Simulation summary

Formula  Symmetry  Case  Method  Remark  Result
ScCeO₃(100) surface  #62  -  r²SCAN  on (100), next to Ce and O  r2SCAN E_act for H₂_ads dissociation 0.36 eV; r2SCAN activation energy for H₂ dissociation from the gas phase 0.174 eV; r²SCAN transition state energy for dissociative chemisorption of H₂ 0.17 eV
Nb2O5  C2/m  (20-1) surface  r²SCAN  on (20−1), next to Nb and O  r2SCAN E_act for H₂_ads dissociation 1.09 eV; r2SCAN activation energy for H₂ dissociation from the gas phase 1.025 eV; r2SCAN energy of H₂ fragments coadsorbed on neighboring sites 0.27 eV; r²SCAN transition state energy for dissociative chemisorption of H₂ 1.03 eV
ZrHfP(101) surface  #62  -  r²SCAN  on (101), next to Zr  r2SCAN E_act for H₂_ads dissociation 0.06 eV; r²SCAN transition state energy for dissociative chemisorption of H₂ -0.35 eV
VMg₄O₅(001) surface  #87  -  r²SCAN  on (001), next to V  r2SCAN E_act for H₂_ads dissociation 0.92 eV; r2SCAN activation energy for H₂ dissociation from the gas phase 0.573 eV; r2SCAN energy of H₂ fragments coadsorbed on neighboring sites 0.41 eV; r²SCAN transition state energy for dissociative chemisorption of H₂ 0.57 eV
GaY₃N(100) surface  #221  -  r²SCAN  on the Y2N side of (100), next to Y  r2SCAN E_act for H₂_ads dissociation 0.22 eV; r2SCAN energy of H₂ fragments coadsorbed on neighboring sites -2.37 eV; r²SCAN transition state energy for dissociative chemisorption of H₂ -0.07 eV
In₉Ni₂Rb(20-21) surface  #191  -  r²SCAN  on (20−21), next to Ni  r2SCAN E_act for H₂_ads dissociation 0.19 eV; r2SCAN energy of H₂ fragments coadsorbed on neighboring sites -0.18 eV; r²SCAN transition state energy for dissociative chemisorption of H₂ -0.04 eV
B31 RhGe(011) surface  -  -  r²SCAN  on (011), next to Rh  r2SCAN E_act for H₂_ads dissociation 0.12 eV; r2SCAN energy of H₂ fragments coadsorbed on neighboring sites -0.10 eV; r²SCAN transition state energy for dissociative chemisorption of H₂ -0.02 eV
chalcopyrite InLiS₂(110) surface  #122  -  r²SCAN  on (110), next to In and S  r2SCAN E_act for H₂_ads dissociation 0.92 eV; r2SCAN activation energy for H₂ dissociation from the gas phase 0.82 eV; r2SCAN energy of H₂ fragments coadsorbed on neighboring sites -0.32 eV; r²SCAN transition state energy for dissociative chemisorption of H₂ 0.82 eV
SnTbGe(010) surface  #63  -  r²SCAN  on the Tb side of (010), next to Ge and Tb  r2SCAN E_act for H₂_ads dissociation 0.72 eV; r2SCAN activation energy for H₂ dissociation from the gas phase 0.555 eV; r2SCAN energy of H₂ fragments coadsorbed on neighboring sites 0.52 eV; r²SCAN transition state energy for dissociative chemisorption of H₂ 0.56 eV
Pt₃PdNi₄(112) surface  #123  -  r²SCAN  on (112), next to Ni and Pd  r2SCAN E_act for H₂_ads dissociation 0.05 eV; r²SCAN transition state energy for dissociative chemisorption of H₂ -0.18 eV
CaSrSi(001) surface  #62  -  r²SCAN  on (001), nearest to Sr  r2SCAN E_act for H₂_ads dissociation 0.09 eV; r2SCAN activation energy for H₂ dissociation from the gas phase 0.018 eV; r²SCAN transition state energy for dissociative chemisorption of H₂ 0.02 eV
Al2GeS  I-42d  (110) surface  r²SCAN  on (110), nearest to Al and Ge  r2SCAN E_act for H₂_ads dissociation 0.28 eV; r2SCAN activation energy for H₂ dissociation from the gas phase 0.219 eV; r²SCAN transition state energy for dissociative chemisorption of H₂ 0.22 eV